crystal, space group, functional, heat of formation [eV atom⁻¹]
LaYW2N6, "Pc, #7", r2SCANh, -1.2
Mg4CuAg3Sb4, "I-4c2, #120", DFT-r2SCAN, -0.3